Simulation summary

r2SCAN+rVV10 run on Cu2MoSe4 (#121) finished: rigidity modulus = 20 GPa, elastic modulus = 49 GPa